## PdCoGeSi (space group Pm)
SevenNet-0 (machine-learned potential) results
E_form: -0.50 eV/atom

## tellurium (Te) (space group Pm-3m), started as C2/m
r2SCAN+D4 results
density of states within about 0.2 eV of the Fermi energy: 0.530 states/eV per atom
Fermi-surface average of v_F: 16.51 10⁵ m/s

## tin(II) selenide (SnSe) (space group P63/mmc)
r2SCAN+rVV10 results
density of states within about 0.2 eV of the Fermi energy: 0.156 states/eV per atom
Fermi-surface average of v_F: 6.047 10⁵ m/s

## magnesium cadmium zinc oxide (Mg2CdZnO4) (space group Pm), +2% biaxial strain in the (001) plane, other dimensions held
DFT (PBEsol) results
remark: doubtful
average ε_∞: 4.263
n_avg (long-wavelength limit, mean over directions): 2.065